First-principles data

- sodium bismuth indium sulfide Na<sub>4</sub>BiIn<sub>3</sub>S<sub>8</sub> [R-3m]: r2SCAN + SOC VB spin splitting 0.00 meV, valence-band spin-splitting strength α<sub>v</sub> 0.00 eV Å, conduction band spin-splitting energy 0.00 meV, spin-splitting parameter α of the conduction band 0.00 eV Å
- C6H10NO5P [P-1]: r2SCAN + SOC VB spin splitting 0.00 meV, valence-band spin-splitting strength α<sub>v</sub> 0.00 eV Å, conduction band spin-splitting energy 0.00 meV, spin-splitting parameter α of the conduction band 0.00 eV Å
- Cd1 Cl2 F1 Rb1 [P4/mmm]: r2SCAN + SOC VB spin splitting 0.00 meV, valence-band spin-splitting strength α<sub>v</sub> 0.00 eV Å, conduction band spin-splitting energy 0.00 meV, spin-splitting parameter α of the conduction band 0.00 eV Å
- Br2 H1 Sc1 [R3m]: r2SCAN + SOC VB spin splitting 0.00 meV, conduction band spin-splitting energy 13 meV
- C<sub>7</sub>H<sub>16</sub>NPSi [P2<sub>1</sub>/m]: r2SCAN + SOC VB spin splitting 0.00 meV, valence-band spin-splitting strength α<sub>v</sub> 0.00 eV Å, conduction band spin-splitting energy 0.00 meV, spin-splitting parameter α of the conduction band 0.00 eV Å
- Lu2Mo3O12 [Pbcn]: r2SCAN + SOC VB spin splitting 0.00 meV, valence-band spin-splitting strength α<sub>v</sub> 0.00 eV Å, conduction band spin-splitting energy 0.00 meV, spin-splitting parameter α of the conduction band 0.00 eV Å
- In1 Mg2 N4 Sb1 [Pmn2<sub>1</sub>]: r2SCAN + SOC VB spin splitting 4 meV, valence-band spin-splitting strength α<sub>v</sub> 0.07 eV Å, conduction band spin-splitting energy 0.00 meV
- Ge4 Li1 Na1 O9 [Pca2<sub>1</sub>]: r2SCAN + SOC VB spin splitting 0.00 meV, conduction band spin-splitting energy 0.00 meV
- rubidium potassium gold antimonide RbKAuSb [Ama2]: r2SCAN + SOC VB spin splitting 0.00 meV, valence-band spin-splitting strength α<sub>v</sub> 0.06 eV Å, conduction band spin-splitting energy 17 meV, spin-splitting parameter α of the conduction band 0.25 eV Å
- KYSiSe4 [P21]: r2SCAN + SOC VB spin splitting 7 meV, valence-band spin-splitting strength α<sub>v</sub> 0.11 eV Å, conduction band spin-splitting energy 3 meV
- C11H5F4NO [P-1]: r2SCAN + SOC VB spin splitting 0.00 meV, valence-band spin-splitting strength α<sub>v</sub> 0.00 eV Å, conduction band spin-splitting energy 0.00 meV, spin-splitting parameter α of the conduction band 0.00 eV Å
- Au2 Ba1 Ge1 S4 [C222<sub>1</sub>]: r2SCAN + SOC VB spin splitting 0.00 meV, valence-band spin-splitting strength α<sub>v</sub> 0.20 eV Å, conduction band spin-splitting energy 7 meV, spin-splitting parameter α of the conduction band 0.28 eV Å
- LiVOsGe [F-43m]: r2SCAN + SOC VB spin splitting 15 meV, valence-band spin-splitting strength α<sub>v</sub> 0.29 eV Å, conduction band spin-splitting energy 0.00 meV
- Al4GeS7 [Pmn21]: r2SCAN + SOC VB spin splitting 1 meV, conduction band spin-splitting energy 0.00 meV
- potassium cadmium chloride KCdCl<sub>3</sub> [Pnma]: r2SCAN + SOC VB spin splitting 0.00 meV, valence-band spin-splitting strength α<sub>v</sub> 0.00 eV Å, conduction band spin-splitting energy 0.00 meV, spin-splitting parameter α of the conduction band 0.00 eV Å
- barium calcium phosphide Ba<sub>2</sub>CaP<sub>2</sub> [P2<sub>1</sub>/c]: r2SCAN + SOC VB spin splitting 0.00 meV, valence-band spin-splitting strength α<sub>v</sub> 0.00 eV Å, conduction band spin-splitting energy 0.00 meV, spin-splitting parameter α of the conduction band 0.00 eV Å
- C<sub>10</sub>H<sub>10</sub>Br<sub>4</sub>Cl<sub>2</sub>N<sub>2</sub>O<sub>2</sub>U [P-1]: r2SCAN + SOC VB spin splitting 0.00 meV, valence-band spin-splitting strength α<sub>v</sub> 0.00 eV Å, conduction band spin-splitting energy 0.00 meV, spin-splitting parameter α of the conduction band 0.00 eV Å
- cesium potassium protactinium sulfide Cs<sub>2</sub>KPaS<sub>4</sub> [P2/m]: r2SCAN + SOC VB spin splitting 0.00 meV, valence-band spin-splitting strength α<sub>v</sub> 0.00 eV Å, conduction band spin-splitting energy 0.00 meV, spin-splitting parameter α of the conduction band 0.00 eV Å
- Cs2ZnTiSe4 [Fddd]: r2SCAN + SOC VB spin splitting 0.00 meV, valence-band spin-splitting strength α<sub>v</sub> 0.00 eV Å, conduction band spin-splitting energy 0.00 meV, spin-splitting parameter α of the conduction band 0.00 eV Å
- B2 Hf1 O6 Sr1 [R-3]: r2SCAN + SOC VB spin splitting 0.00 meV, valence-band spin-splitting strength α<sub>v</sub> 0.00 eV Å, conduction band spin-splitting energy 0.00 meV, spin-splitting parameter α of the conduction band 0.00 eV Å
- lithium cadmium zirconium fluoride Li<sub>2</sub>CdZrF<sub>8</sub> [I-4]: r2SCAN + SOC VB spin splitting 16 meV, conduction band spin-splitting energy 0.00 meV
- CsKZn2Sb2 [P-3m1]: r2SCAN + SOC VB spin splitting 0.00 meV, valence-band spin-splitting strength α<sub>v</sub> 0.00 eV Å, conduction band spin-splitting energy 0.00 meV, spin-splitting parameter α of the conduction band 0.00 eV Å
- F6 Na2 Te1 [P-31m]: r2SCAN + SOC VB spin splitting 0.00 meV, valence-band spin-splitting strength α<sub>v</sub> 0.00 eV Å, conduction band spin-splitting energy 0.00 meV, spin-splitting parameter α of the conduction band 0.00 eV Å
- 2H-CuGaO2 [P63/mmc]: r2SCAN + SOC VB spin splitting 0.00 meV, valence-band spin-splitting strength α<sub>v</sub> 0.00 eV Å, conduction band spin-splitting energy 0.00 meV, spin-splitting parameter α of the conduction band 0.00 eV Å
- C15H11NO4 [P-1]: r2SCAN + SOC VB spin splitting 0.00 meV, valence-band spin-splitting strength α<sub>v</sub> 0.00 eV Å, conduction band spin-splitting energy 0.00 meV, spin-splitting parameter α of the conduction band 0.00 eV Å
- Sr(SH)<sub>2</sub>·2H<sub>2</sub>O [C2/m]: r2SCAN + SOC VB spin splitting 0.00 meV, valence-band spin-splitting strength α<sub>v</sub> 0.00 eV Å, conduction band spin-splitting energy 0.00 meV, spin-splitting parameter α of the conduction band 0.00 eV Å
- C<sub>13</sub>H<sub>22</sub>SSi<sub>2</sub> [P-1]: r2SCAN + SOC VB spin splitting 0.00 meV, valence-band spin-splitting strength α<sub>v</sub> 0.00 eV Å, conduction band spin-splitting energy 0.00 meV, spin-splitting parameter α of the conduction band 0.00 eV Å
- Li1 O6 Sb1 W1 [Pbcn]: r2SCAN + SOC VB spin splitting 0.00 meV, valence-band spin-splitting strength α<sub>v</sub> 0.00 eV Å, conduction band spin-splitting energy 0.00 meV, spin-splitting parameter α of the conduction band 0.00 eV Å
- Ni1 P2 Se6 [C2]: r2SCAN + SOC VB spin splitting 14 meV, valence-band spin-splitting strength α<sub>v</sub> 0.15 eV Å, conduction band spin-splitting energy 65 meV
- cesium aluminum hydride CsAlH<sub>2</sub> [Cmcm]: r2SCAN + SOC VB spin splitting 0.00 meV, valence-band spin-splitting strength α<sub>v</sub> 0.00 eV Å, conduction band spin-splitting energy 0.00 meV, spin-splitting parameter α of the conduction band 0.00 eV Å
- Ga2ZrI6 [R-3]: r2SCAN + SOC VB spin splitting 0.00 meV, valence-band spin-splitting strength α<sub>v</sub> 0.00 eV Å, conduction band spin-splitting energy 0.00 meV, spin-splitting parameter α of the conduction band 0.00 eV Å
- Li5BiO5 [C2/m]: r2SCAN + SOC VB spin splitting 0.00 meV, valence-band spin-splitting strength α<sub>v</sub> 0.00 eV Å, conduction band spin-splitting energy 0.00 meV, spin-splitting parameter α of the conduction band 0.00 eV Å